Simulation summary

monoclinic ZrO₂, N_O-Hᵢ complex, charge +1, spin 1/2, on the O site with 3 Zr at a mean 2.09 Å, about C1 symmetry, nucleus: Zr with 6 O at 2.10 to 2.22 Å, 1 N at 2.22 Å and 1 H at 2.38 Å, 2.22 Å from the atom with the most spin by PBEsol on HSE06 geometries (remark: this charge is never the stable one) → Voronoi spin population of the atom -0.002 electrons
Cl substituting for Si at the coincidence interface of tetragonal MoSi2(110) with Ti-terminated TiN(111), one solute atom per 0.71 nm², matched at 4:9 surface cells, rotated by 0.1°, TiN strained by 0.9% and 0.6% by r²SCAN (remark: this method missed its lab check; an idealized interface, with no sites tried inside the TiN; the conductor would break within itself first) → solute-induced change in the work of separation per solute atom in the Rice-Wang model, solute on the TiN side after fracture (negative = embrittling) -4.88 eV, solute-induced change in the work of separation per unit area, with the solute left on the TiN fracture surface -1.10 J/m^2
In-Ga-Zn oxide (amorphous, 1:3:2 metal atomic ratio), O atom (bonded to 1 Ga and 2 Zn; to 1 In, 1 Ga and 2 Zn without the defect; 2.64 Å from the defect) at interstitial H (charge +1; as a hydroxyl; nearest metals Zn at 2.4 Å, Zn at 2.5 Å, In at 2.6 Å, Zn at 2.7 Å and Zn at 3.0 Å) by HSE06 on r²SCAN geometries (remark: such values missed their lab check; a learned potential made the glass) → ¹⁷O C_Q 4.68 MHz
surface reaction cyclo[CH₂CH₂CH₂CH₂CH₂CH₂CH₂CH₂](ads) → cyclo[CH₂CH₂CH₂CH₂CH₂CH₂CH₂CH](ads) + H(ads) on IrSi(011) (Si termination, b < a < c setting) by rev-vdW-DF2 → C-H separation at the saddle point for the dissociating bond 1.47 Å, magnitude of the imaginary frequency at the transition state in the rigid-slab approximation 1231 cm-1, Q_ads^TS (Bader, net) -0.27 e, ZPE correction to Ea,fwd -0.13 eV
zinc blende SiC, Co_Si center by r²SCAN → Bader charge of the Co atom in charge state +1 0.85 e, Bader charge of the Co atom in charge state 0 0.86 e
gaseous BCl2(NH2) by PBE0-D3(BJ) → d(B-Cl), centre to ligand 1.761 Å, d(B-N), centre to ligand 1.384 Å, IAO atomic charge at the B centre 0.26 e, QTAIM charge on the central B 2.15 e
InHg in R3̄m, #166, after r2SCAN structural relaxation by GGA-PBEsol → G/A (ballistic) across (0001) 0.969 ×10¹⁵ S/m², G/A (ballistic) across (101̄0) 0.874 ×10¹⁵ S/m², G/A (ballistic) across (112̄0) 0.854 ×10¹⁵ S/m², G/A (ballistic) across (101̄1) 0.887 ×10¹⁵ S/m²
interstitial N at the Si-terminated NiSi₂(111)/Si-terminated 3C-SiC(111) coincidence interface, preferred site, area per solute 1.13 nm², surface cell ratio 9:13, relative rotation 13.9°, residual SiC strain 2.9% / 2.9% by r²SCAN (remark: an idealized interface, with no sites tried inside the SiC) → solute-to-nearest-Si distance for the N solute 1.69 Å, solute-to-nearest-Ni distance for the N solute 1.90 Å, Bader charge of solute N -2.06 e, nitrogen solute atomic volume from Voronoi analysis 11.8 Å³
gas-phase protolysis WH2Cp2 + CH3OH → WH(CH3O)Cp2 + H2 by ωB97X-D3(BJ) → ΔrS(298 K, 1 bar) -49.1 J/(mol K), zero-point energy correction to the reaction enthalpy -18.6 kJ mol⁻¹
wurtzite AlN, 180° domain wall, (112̄0) wall plane, armchair inversion domain boundary, +2% biaxial strain perpendicular to the c axis by r²SCAN+rVV10 (remark: not checked against measurements; small changes of the gap are unreliable) → calculated band gap (of a single domain, on the supercell's k-mesh) 4.5 eV, calculated band gap (with the walls, on the supercell's k-mesh) 4.3 eV, valence-band edge shift with respect to the single domain 0.09 eV, CBM shift with respect to the single domain -0.03 eV
amorphous SiN:H containing 20 at.% hydrogen (modeled as Si₄₄N₆₂H₂₆), one triplet O2 molecule, diffusion bottleneck in one simulation cell, ring of 7 Si + 7 N, center 1.92 Å from the nearest unperturbed host atom, closest contact d(O–H) = 2.18 Å by r²SCAN+rVV10 (remark: the glass is a bond-switching model; the search can miss sites where the gas takes an electron or reacts; for the intact gas, which may also react with the glass; the gas is partly an ion, which semilocal DFT favours) → jump distance 5.8 Å, largest net host-atom displacement for the hop across the barrier 0.7 Å, hopping barrier for that one jump from its shallower minimum, using coarser settings 1.15 eV, migration energy Em for that individual jump from its deeper side, computed with coarser settings 1.67 eV
short-circuited capacitor of tetragonal P4mm BaTiO₃(001) with TiC(001) electrodes, 16 cation planes thick, ending in TiO2 below and BaO above, rock-salt TiC strained to fit the film, abrupt single-domain model by RPBE on r²SCAN+rVV10 geometries (remark: not checked against measurements; the electrode is strained by up to 8.2%; a band edge may be pinned at the Fermi level; sensitive to the k-mesh; carriers spilled into the film in r2SCAN+rVV10, so barriers and fields reflect a pinned band edge, not the interface) → shift in the average of the top and bottom electron barriers on switching the polarization from down to up 0.61 eV